Computed values

crystal & system & method & remark & result \\
\hline
clean (0001) facet of Ru & (cyclopentadienyl)tris(dimethylamido)hafnium adsorbed on a full inhibitor layer of 1-octanethiol (bound by OctSH → C8H17S* + ½ H2; 5.7 per nm²), in-plane cell area 1.57 nm² & r2SCAN+rVV10 & not checked against measurements & ΔE_ads for the molecularly adsorbed state (negative = stable) -0.52 eV \\
amorphous Si3N4 film surface with NH2 and NH site densities of 4.3 and 4.3 nm⁻², respectively & reaction N-H* + HfCp(NMe2)3 → N-Hf(C5H5)(NMe2)2* + HNMe2 (HfCp(NMe2)3 = (cyclopentadienyl)tris(dimethylamido)hafnium), 1.16 nm² supercell, gas pressure 10 Pa & transition-state theory on r2SCAN+rVV10 & this method missed its lab check on sticking probabilities; a lower, reacted state exists; its edge-sharing tetrahedra may be unusually reactive; one patch of a glass that a learned potential made; the slab has a lower form & Arrhenius parameter E_a for the rate constant from the adsorbed state at 250 °C 0.52 eV; lg(A/s⁻¹) for the forward reaction of the adsorbed reactant, T = 250 °C 11.1; log k (base 10, k in s⁻¹) for the surface reaction from the adsorbed state at 250 °C 6.1; log10 of the back-reaction rate constant in s⁻¹ at 250 °C 10.0; log10 of the reactive sticking coefficient at 250 °C -3.7 \\
Mo(110) with a (2×1) array of threefold-coordinated O adatoms at a coverage of 0.5 ML & reaction [C2H6N]* + Ru(EtCp)2 → EtCp* + [C2H6N]Ru(EtCp) (Ru(EtCp)2 = bis(ethylcyclopentadienyl)ruthenium) at a full inhibitor layer of (dimethylamino)trimethylsilane (bound by SiMe3(NMe2) → SiC3H9* + C2H6N*; 1.1 per nm²), in-plane cell area 1.82 nm² & optB88-vdW//r2SCAN+rVV10 & not checked against measurements; a structure isn't fully relaxed; from a constrained structure, not a true saddle; the products lie above the transition state & transition-state energy referenced to the reactants at infinite separation 2.01 eV \\
bare TiN(100) & reaction [CH3S]* + Mo(CO)6 → [CH3S]Mo(CO)5* + CO at a full inhibitor layer of methanethiol (bound by MeSH → CH3S* + ½ H2; 6.2 per nm²), less one molecule per cell,, 1.78 nm² cell, gas at 10 Pa & transition-state theory on optB88-vdW//r2SCAN+rVV10 & not checked against measurements; with estimated vibrations & Arrhenius parameter E_a for the rate constant from the adsorbed state at 250 °C 1.39 eV; log k (base 10, k in s⁻¹) for the surface reaction from the adsorbed state at 250 °C -2.7; log10 of the back-reaction rate constant in s⁻¹ at 250 °C 9.2; log10 of the reactive sticking coefficient at 250 °C -15.5 \\
amorphous Al2O3 with 7.2 OH per nm² & reaction O-H* + MoO2Cl2 → O-MoO2Cl* + HCl at a full inhibitor layer of (dimethylamino)dimethyl(octyl)silane (bound by SiMe2(nOct)(NMe2) + H* → SiC10H23* + C2H7N; 2.7 per nm²), 1.11 nm² cell, gas at 10 Pa & transition-state theory on HSE06-D3(BJ)//r2SCAN+rVV10 & not checked against measurements; an unconfirmed saddle; one patch of a glass that a learned potential made; the slab has a lower form; with estimated vibrations & Arrhenius parameter E_a for the rate constant from the adsorbed state at 400 °C 1.25 eV; log k (base 10, k in s⁻¹) for the surface reaction from the adsorbed state at 400 °C 1.4; log10 of the reactive sticking coefficient at 400 °C -10.4 \\
amorphous HfO2 film surface with an areal OH density of 6.7/nm² & reaction [C2H3O2]* + Hf(NO3)4 → NO3* + [C2H3O2]Hf(NO3)3* at a full inhibitor layer of acetic acid (bound by AcOH + OH* → C2H3O2* + H2O; 6.7 per nm²), less one molecule per cell,, 1.19 nm² supercell, gas pressure 10 Pa & transition-state theory on rev-vdW-DF2//r2SCAN+rVV10 & not checked against measurements; from a constrained structure, not a true saddle; one patch of a glass that a learned potential made; the product can fall back, so it assumes a further step that takes 1 s; with estimated vibrations & common logarithm of the net per-site reaction rate in s⁻¹ at 150 °C, competition from other reactions ignored -14.2; common logarithm of the net per-site reaction rate in s⁻¹ at 250 °C, competition from other reactions ignored -14.5; common logarithm of the net per-site reaction rate in s⁻¹ at 350 °C, competition from other reactions ignored -14.8 \\
bare W(110) & reaction Hf(MeCp)2Me2 → C14H19Hf* + H* (by C-H scission; Hf(MeCp)2Me2 = dimethylbis(methylcyclopentadienyl)hafnium) at a full inhibitor layer of aniline (bound by aniline → C6H6N* + ½ H2; 2.7 per nm²), 1.48 nm² cell & r2SCAN+rVV10 & - & TS bond length of the reacting C–H pair 1.59 Å; TS bond length of the reacting H–W pair 2.13 Å; TS bond length of the reacting C–W pair 2.94 Å \\
amorphous SiO2 film surface with an areal OH density of 4.1/nm² & tris(tert-butoxy)(hydroxy)silane adsorbed on a full inhibitor layer of (dimethylamino)trimethylsilane (bound by SiMe3(NMe2) + H* → SiC3H9* + C2H7N; 2.8 per nm²), less one molecule per cell,, 1.45 nm² supercell, gas pressure 10 Pa & transition-state theory on rev-vdW-DF2//r2SCAN+rVV10 & not checked against measurements; one patch of a glass that a learned potential made; the slab has a lower form; with estimated vibrations & log10 θ_eq of the intact molecule at 250 °C, neglecting reactions -8.3 \\